DFT results

BeZn<sub>2</sub>S<sub>2</sub>Te (space group Imm2, No. 44) by PBE+D3(BJ) (remark: doubtful: it includes the strain energy of another functional's geometry) => enthalpy of formation -0.66 eV/atom
AuSbS<sub>2</sub> (space group P4mm, No. 99) by RPBE+D3 => calculated bandgap energy 0.00 eV
ordered In<sub>0.75</sub>Ga<sub>0.25</sub>Se<sub>0.75</sub>S<sub>0.25</sub> (space group P3m1, No. 156), neutral point defect H<sub>i</sub>, 32-atom cell, from the pure elements by r2SCAN+D4 (remark: doubtful: it includes the strain energy of another functional's geometry) => defect formation energy 1.40 eV
HfZrO4 (space group I-4m2), (100) surface, 8.0 Å film by GGA-PBEsol => surface energy γ 1.00 J/m^2
PdNiSi<sub>2</sub> (space group Pmn2<sub>1</sub>, No. 31), (100) slab, 8.5 Å film by GGA-PBE => DOS near E<sub>F</sub> (about ±0.2 eV) 0.423 states/eV per atom
Janus PtSSe, ultrathin sheet, 3 layers by GGA-PBE => calculated bandgap energy 0.00 eV
FeIn<sub>2</sub>S<sub>4</sub> (space group Fd-3m, No. 227) by MS2 => DOS near E<sub>F</sub> (about ±0.4 eV) 0.326 states/eV per atom, spin polarization around the Fermi energy -97.81 %, maximum local spin moment 3.378 μB
ScMnNi<sub>2</sub>P<sub>2</sub> (space group Pmc2<sub>1</sub>, No. 26), (010) slab, 13.7 Å film by GGA-PBE => work function 2.72 eV